With r²SCAN, we obtain for an O atom (bonded to 3 In; to 4 In without the defect; 3.54 Å from the defect) at interstitial H (charge -1; as a hydroxyl; nearest metals Zn at 2.5 Å, In at 2.7 Å, In at 2.7 Å, Ga at 2.9 Å and Ga at 3.6 Å) in amorphous InGaZnO4 of low density (4.75 g/cm³) (remark: not checked against measurements; a learned potential made the glass; it may ionize in a larger cell; metals trap two of the electrons, and in HSE06 such forms are almost never as stable as charge +1; without the cell's charged background, about 0.2 eV higher per unit of positive charge; with the core hole its sign may differ) an O 1s binding energy shift without final-state effects, relative to the O average in the defect-free film of -0.17 eV and an initial-state O 1s core-level binding energy shift relative to the same atom in the defect-free structure of -0.36 eV.